crystal; system; theory; remark; result
β-Si3N4(0001) with 6.0 NH2 and 6.0 NH per nm²; band of the N-H stretch of NH bonded to two Si (one mode per cell) at the reacting site after the step N-H* + MoCl5 → N-MoCl4* + HCl, 1.5 nm² cell; r²SCAN+rVV10; the product may have lower forms; "average length of the stretching bonds 1.016 Å; longitudinal Cartesian force constant between the bonded atoms 40.1 eV/Å²"
H-terminated Si(110) (apart from the reaction site); band of the Si-H stretch of SiH bonded to three Si (one mode per cell) at the reacting site after the step GeH4(g) → GeH3* + H* (at two bonded surface atoms (bare Si and bare Si)), in-plane cell area of 1.3 nm²; r²SCAN+rVV10; the product may have lower forms; "average length of the stretching bonds 1.495 Å; longitudinal Cartesian force constant between the bonded atoms 15.8 eV/Å²"
amorphous SiO2 surface with 4.1 OH groups per nm²; "band of the O-H stretch of hydrogen-bonded OH bonded to Si (the 2nd highest in wavenumber of 3 such; one mode per cell) at the reacting site before the step O-H* + HfCl4 → O-HfCl3* + HCl, in-plane cell area of 1.5 nm²"; r²SCAN+rVV10; one small patch, and a learned potential made the glass; "average length of the stretching bonds 0.972 Å; longitudinal Cartesian force constant between the bonded atoms 44.3 eV/Å²; H···O H-bond distance 1.89 Å"
bare ruthenium (0001) substrate; band of the O-H stretch of OH bonded to three Ru (one mode per cell) at the reacting site after the step H2O → OH* + H* (H2O dissociates at a bond to H), in-plane cell area of 1.0 nm²; r²SCAN+rVV10; the product may have lower forms; "average length of the stretching bonds 0.963 Å; longitudinal Cartesian force constant between the bonded atoms 49.1 eV/Å²"
2×1 Si0.25Ge0.75(001) with an adlayer of hydrogen everywhere but the reacting site; band of the antisymmetric Si-H stretch of SiH3 bonded to Si (4 modes per cell) at the reacting site after the step Si2H6(g) → SiH3* + SiH3* (at the two atoms of one dimer (bare Si and bare Si)), in-plane cell area of 2.5 nm²; rev-vdW-DF2; the product may have lower forms; average length of the stretching bonds 1.497 Å
hydroxylated α-Al2O3(0001), with 15.3 bridging OH per nm²; "band of the O-H stretch of OH bonded to two Al (the lower in wavenumber of 2 such; 2 modes per cell) at the reacting site before the step O-H* + Hf(OMe)4 → O-Hf(OMe)3* + MeOH, 1.4 nm² cell"; DFT-PBEsol; -; average length of the stretching bonds 0.973 Å
hydroxylated monoclinic HfO2(-111), with 2.3 terminal OH and 2.3 bridging OH per nm²; "band of the antisymmetric Hf-O stretch of O bonded to C and two Hf (mixed with the skeletal bend at Hf bonded to seven O; one mode per cell) at the reacting site after the step O-H* + Hf(OMe)4 → O-Hf(OMe)3* + MeOH, 1.3 nm² cell"; r²SCAN+rVV10; the product may have lower forms; "average length of the stretching bonds 2.064 Å; longitudinal Cartesian force constant between the bonded atoms 11.3 eV/Å²"
germanium (100)-(2×1) surface with one OH group and one hydrogen atom per dimer and the groups lined up on one side of the row; band of the antisymmetric C-H stretch of CH2 bonded to C and N (2 modes per cell) at the reacting site after the step O-H* + Hf(NEtMe)4 → O-Hf(NEtMe)3* + HNEtMe, in-plane cell area of 1.3 nm²; r²SCAN+rVV10; the product may have lower forms; "average length of the stretching bonds 1.104 Å; longitudinal Cartesian force constant between the bonded atoms 26.5 eV/Å²"